GGA-PBEsol gives Nb2AlC MAX phase (space group P63/mmc) a near-Fermi-level density of states (DOS, window half-width ≈ 0.2 eV) of 0.396 states/eV per atom.
GGA-PBE gives a (1 1 0)-oriented AlLuNiRe surface (space group F-43m) (8.9 Å thick) a near-Fermi-level density of states (DOS, window half-width ≈ 0.2 eV) of 1.031 states/eV per atom.
r²SCAN predicts that Al2Cu2Ni3Rh (space group Fmm2) (remark: doubtful: it includes the strain energy of another functional's geometry) has a ΔE_f of -0.26 eV/atom.
GGA-PBEsol predicts that RuCoIrNiSi8 (space group P2/m) has a near-Fermi-level density of states (DOS, window half-width ≈ 0.4 eV) of 0.357 states/eV per atom.
r²SCAN gives the (0001) surface of trigonal Te (space group P3121) (9.9 Å film) a γ_surf of 0.38 J/m².
SevenNet-l3i5 (machine-learned potential) gives a (1 1 0)-oriented β-BeO surface (8.2 Å thick) (remark: doubtful: the cell's symmetry or starting geometry may have kept it from a lower structure) a γ_surf of 3.50 J/m².
EAM (force field) gives the (110) surface of WMo6 (space group C2/m) (13.0 Å film) a γ_surf of 2.43 J/m².
MACE-MPA-0+D3(BJ) (machine-learned potential) predicts that a 2D sheet of Sc2Te3 (space group R-3m) (thickness of 2 layers) has a cleavage energy E_cl of 0.40 J/m².
r²SCAN predicts that As2MgP4Zn2 (space group P-42m) (remark: doubtful: the cell and its end members may not have kept one structure) has a formation energy referenced to the P-43m phases of Mg3As2P4 and Zn3As2P4 of 2.298 meV atom⁻¹.
r2SCAN+D4 gives a (3 1 1)-oriented cubic H2La surface (10.1 Å thick) a γ_surf of 1.43 J/m².
GGA-PBE predicts that a (11-20)-oriented CHfW surface (space group P3m1) (6.2 Å thick) has a workfunction of 3.45 eV.
PET-MAD-S 1.6 (machine-learned potential) predicts that a (1 1 1)-oriented beta-F2Pb surface (3.5 Å thick) has a γ_surf of 0.40 J/m².
r²SCAN gives O12Sc4Ti2Zr (space group R-3) (remark: doubtful: it includes the strain energy of another functional's geometry) a formation energy referenced to the R-3 phases of Sc4Ti3O12 and Sc4Zr3O12 of -4.613 meV atom⁻¹.
PET-MAD-S 1.6 (machine-learned potential) predicts that Bi substituting for Si in SrSi2 (space group P4332) (1 in 16) has an energy of substitution of 0.67 eV.
HSE gives a 2D sheet of MoSSe3W (space group Cm) (thickness of 2 layers) a computed band-gap energy of 1.65 eV.
LAK predicts that a Ta_Ti^{0} center in Si2TaTi (space group R-3m) (relative to the pure elements, supercell of 28 atoms) (remark: doubtful: it includes the strain energy of another functional's geometry) has a formation enthalpy of 0.81 eV.
GGA-PBEsol gives a (1 0 0)-oriented AgCoIr surface (space group Imm2) (4.0 Å thick) a γ_surf of 2.38 J/m².
LDA gives a Ga_Si center in CaF2-type CoSi2 (on 1 of 16 sublattice sites) (remark: doubtful: it includes the strain energy of another functional's geometry) an energy of substitution of 0.73 eV.
GGA-PBE predicts that a (1 0 0)-oriented CHf2N surface (space group C2/m) (9.7 Å thick) has a γ_surf of 3.27 J/m².
GGA-PBE predicts that a Zn_Al center in AlCHfTa (space group P-3m1) (on 1 of 8 sublattice sites) has a near-Fermi-level density of states (DOS, window half-width ≈ 0.4 eV) of 0.339 states/eV per atom.
GGA-PBE gives a (1 0 0)-oriented As2Ga5PSb2 surface (space group Imm2) (8.3 Å thick) a conduction band minimum below the vacuum level of 3.89 eV.
GGA-PBEsol gives ordered PbTe0.5Se0.5 (space group P4/mmm) a mean atomic volume of 31.1 Å3/atom.
non-SCC DFTB+LJ (tight binding) gives a sheet of BN (space group Fmm2) (3 layers) a hole conductivity effective mass (directional harmonic mean) of 0.652 m_e.
PET-MAD-S 1.6 (machine-learned potential) predicts that Ag2SbPS6 (space group Cm) has a mean atomic volume of 23.7 Å3/atom.